DFT results

Compound	Symmetry	measured	Functional	E_f [eV/atom]
bunsenite (NiO)	-	formation enthalpy = -240 kJ/mol (rock salt)	r²SCAN+U	-1.2
Os₃Tc	P6₃/mmc	-	r2SCAN	-0.1
palladinite (PdO)	-	formation enthalpy = -118.6 kJ/mol (298 K, static methods)	r²SCAN+rVV10	-0.6
Y4AuGa12	Im-3m	-	r2SCAN	-0.6
SrAuO2	C2/m	-	r2SCAN	-1.7
Ba2V2O7	P-1	-	r²SCAN+U	-3.0
Bi₂AgNi	P3̄m1	-	r²SCAN+rVV10	0.0
Th₃CaAs₄	Pm3̄m	-	r2SCAN	-1.6
V₃ScO₉	C2/c	-	r2SCAN	-2.8
ZrBa₆S₈	Fm3̄m	-	r²SCAN+rVV10	-2.3
ScNa₃Cl₆	P2₁/c	-	r²SCAN+rVV10	-2.3
BiSnTi₆	Pm3̄	-	PBEsol	-0.3